Task: estimate the PBEsol on HSE06 geometries result for In on Hf's site (charge +1; 0.6 Å into the amorphous HfO2 from the interface; nearest its centre are In at 0.0 Å, O at 2.0 Å and O at 2.0 Å) in a stack of a-HfO2 on a-InGaZn4O7 (remark: atoms' shifts narrowly missed their lab check; one small model of the interface; includes a wider rearrangement of the stack).
Answer: initial-state Zn 2p binding-energy shift caused by the defect (one atom 3.0 Å from the defect's centre) 0.00 eV, initial-state Zn 2p binding-energy shift caused by the defect (one atom 3.2 Å from the defect's centre) 0.24 eV, initial-state Zn 2p binding-energy shift caused by the defect (one atom 3.4 Å from the defect's centre, the lower in value of 2 sorts there) -0.14 eV, initial-state Zn 2p binding-energy shift caused by the defect (one atom 3.4 Å from the defect's centre, the higher in value of 2 sorts there) 0.12 eV, initial-state O 1s binding-energy shift caused by the defect (one atom 3.5 Å from the defect's centre) 0.00 eV and initial-state Hf 4f binding-energy shift caused by the defect (one atom 3.5 Å from the defect's centre) 0.08 eV

Q: What does PBEsol on HSE06 geometries give for an O vacancy with added F (charge +1; 1.9 Å into the amorphous InGaZnO4 from the interface; nearest its centre are F at 0.0 Å, Zn at 2.2 Å and In at 2.3 Å) in a stack of a-SiO2 on a-InGaZnO4 (model 2) (remark: atoms' shifts narrowly missed their lab check; one small model of the interface)?
A: The initial-state Zn 2p binding-energy shift caused by the defect (one atom 2.2 Å from the defect's centre) is 0.21 eV, the initial-state In 3d binding-energy shift caused by the defect (one atom 2.3 Å from the defect's centre) is 0.39 eV, the initial-state In 3d binding-energy shift caused by the defect (one atom 2.4 Å from the defect's centre) is 0.24 eV, the initial-state Ga 2p binding-energy shift caused by the defect (one atom 2.7 Å from the defect's centre) is 0.34 eV, the initial-state Zn 2p binding-energy shift caused by the defect (one atom 2.7 Å from the defect's centre) is 0.16 eV and the initial-state O 1s binding-energy shift caused by the defect (one atom 2.7 Å from the defect's centre, the lower in value of 2 sorts there) is 0.19 eV.